Calculated properties

PBEsol predicts that Sn₅SiGe₆ in P3m1 has a lattice constant a of 4.224 Å and a lattice constant c of 21.17 Å. LDA predicts that a neutral Mg vacancy in Mg2InGa3O8 in R-3m (28-atom cell) has a net spin moment of the cell of 2 μB and a largest spin moment on one atom of 0.434 μB.